| compound | symmetry | system | theory | remark | result | expt. |
|---|---|---|---|---|---|---|
| tetragonal Hf2CN | P4/mmm, #123 | -2.4% biaxial strain in the (001) plane | PBEsol | - | lowest optical phonon at the zone centre (negative if imaginary) 163.0 cm⁻¹ | - |
| hexagonal diamond Si | P63/mmc | -2.25% biaxial strain in the (0001) plane, other dimensions held | modified Tersoff (force field) | - | lowest optical phonon at the zone centre (negative if imaginary) 187.7 cm⁻¹ | - |
| trigonal Se (selenium) | P3_121, #152 | +1.2% shear strain between [0001] and [11-20] | MACE-MPA-0+D3(BJ) (machine-learned potential) | doubtful: it relaxed to a cell whose proportions differ from the given one's by over 8% | lowest optical phonon at the zone centre (negative if imaginary) 83.93 cm⁻¹ | - |
| Pt4GeSi3 | Pm | - | PET-MAD-S 1.6 (machine-learned potential) | - | lowest optical phonon at the zone centre (negative if imaginary) -26.46 cm⁻¹ | - |
| orthorhombic WTi | Cmmm, #65 | +3% uniaxial strain along [010], other dimensions held | EAM (force field) | - | lowest optical phonon at the zone centre (negative if imaginary) 76.60 cm⁻¹ | - |
| cubic Mo2TaNb | Fm-3m, #225 | - | PBE | - | lowest optical phonon at the zone centre (negative if imaginary) 182.5 cm⁻¹ | - |
| rhombohedral PbHfCs4Cl12 | R-3m, #166 | - | PBE | - | lowest optical phonon at the zone centre (negative if imaginary) 18.46 cm⁻¹ | - |
| trigonal Al2AsSb | P3m1, #156 | - | PET-OMat-S+D3(BJ) (machine-learned potential) | - | lowest optical phonon at the zone centre (negative if imaginary) 52.75 cm⁻¹ | - |
| tetragonal K5PH2 | P4/mmm, #123 | - | PET-OMat-S+D3(BJ) (machine-learned potential) | - | lowest optical phonon at the zone centre (negative if imaginary) 58.33 cm⁻¹ | - |
| wurtzite CdTe | P63mc | - | WC | - | lowest optical phonon at the zone centre (negative if imaginary) 25.53 cm⁻¹ | - |
| orthorhombic Al8SrBa | Cmmm, #65 | - | PBE | - | lowest optical phonon at the zone centre (negative if imaginary) 64.45 cm⁻¹ | - |
| trigonal MgSiN2 (magnesium silicon nitride) | P3m1, #156 | +1% biaxial strain in the (0001) plane | PBE | - | lowest optical phonon at the zone centre (negative if imaginary) 211.5 cm⁻¹; mean electronic relative permittivity 4.815; long-wavelength refractive index (mean over directions) 2.194 | - |
| fluorite-type cobalt disilicide | Fm-3m, #225 | -1% biaxial strain in the (001) plane | SevenNet-0 (machine-learned potential) | - | lowest optical phonon at the zone centre (negative if imaginary) 210.7 cm⁻¹ | - |
| tetragonal SnTiPb2O6 | P4mm, #99 | - | MACE-MPA-0 (machine-learned potential) | - | lowest optical phonon at the zone centre (negative if imaginary) -92.99 cm⁻¹ | - |
| CdNb2Se6 | P42/mnm | - | SevenNet-0 (machine-learned potential) | - | lowest optical phonon at the zone centre (negative if imaginary) -66.67 cm⁻¹ | - |
| rhombohedral Sn2GeSi | R3m, #160 | - | GFN1-xTB (tight binding) | - | lowest optical phonon at the zone centre (negative if imaginary) 36.66 cm⁻¹ | - |
| orthorhombic Zn6B2C3O3 | Pmm2, #25 | - | MACE-MPA-0 (machine-learned potential) | - | lowest optical phonon at the zone centre (negative if imaginary) -222.2 cm⁻¹ | - |
| trigonal Te | P3121 | +2% biaxial strain in the (0001) plane, other dimensions held | PBEsol+D3(BJ) | - | lowest optical phonon at the zone centre (negative if imaginary) 80.46 cm⁻¹ | - |
| Mg3ZnS3Se | Pmm2 | -3% biaxial strain in the (001) plane, other dimensions held | PBEsol | - | lowest optical phonon at the zone centre (negative if imaginary) 46.23 cm⁻¹; mean electronic relative permittivity 4.752; long-wavelength refractive index (mean over directions) 2.180 | - |
| rhombohedral KO3Br | R3m, #160 | - | r2SCAN+D3(BJ) | - | lowest optical phonon at the zone centre (negative if imaginary) 101.1 cm⁻¹; mean electronic relative permittivity 2.838; long-wavelength refractive index (mean over directions) 1.685; birefringence (extraordinary less ordinary index) -0.136 | refractive index 1.599 (trigonal, at 589 nm, along c) |
| tetragonal Ca6PSbCl6 | P4/mmm, #123 | - | PBEsol | - | lowest optical phonon at the zone centre (negative if imaginary) 51.62 cm⁻¹ | - |
| tetragonal In2PAs | P-4m2, #115 | - | r2SCAN | - | lowest optical phonon at the zone centre (negative if imaginary) 65.40 cm⁻¹ | - |
| Ga6BAs3Sb4 | R3m | - | PET-OMat-S (machine-learned potential) | - | lowest optical phonon at the zone centre (negative if imaginary) 28.95 cm⁻¹ | - |
| Ir2ZnB2 | I4/mmm | -2.4% biaxial strain in the (001) plane | PBE | - | lowest optical phonon at the zone centre (negative if imaginary) 128.0 cm⁻¹ | - |
| D022 TaAl3 | I4/mmm | - | PET-MAD-S 1.6 (machine-learned potential) | - | lowest optical phonon at the zone centre (negative if imaginary) 179.1 cm⁻¹ | - |
| tetragonal PbZrBa2O6 | P4/mmm, #123 | - | SevenNet-l3i5+D3(BJ) (machine-learned potential) | - | lowest optical phonon at the zone centre (negative if imaginary) 68.81 cm⁻¹ | - |
| Cd5ZnS6 | P3m1 | -1% biaxial strain in the (0001) plane | PBEsol | - | lowest optical phonon at the zone centre (negative if imaginary) 26.12 cm⁻¹ | - |
| tetragonal InScN2 | P4/mmm, #123 | +3% uniaxial strain along [001], other dimensions held | PBE | - | lowest optical phonon at the zone centre (negative if imaginary) 59.56 cm⁻¹ | - |
| trigonal Sr2BaO3 | P-3m1, #164 | -3% uniaxial strain along [0001], other dimensions held | rigid-ion Morse (force field) | - | lowest optical phonon at the zone centre (negative if imaginary) 95.88 cm⁻¹ | - |
| hexagonal lanthanum(III) oxide | P-3m1, #164 | - | PBEsol | - | lowest optical phonon at the zone centre (negative if imaginary) 103.8 cm⁻¹ | - |
| orthorhombic AlIn2N2As | Imm2, #44 | - | PBEsol | - | lowest optical phonon at the zone centre (negative if imaginary) 99.62 cm⁻¹ | - |
| tetragonal Zn5S2Se2Te | I-4m2, #119 | - | Stillinger-Weber (force field) | - | lowest optical phonon at the zone centre (negative if imaginary) 54.22 cm⁻¹ | - |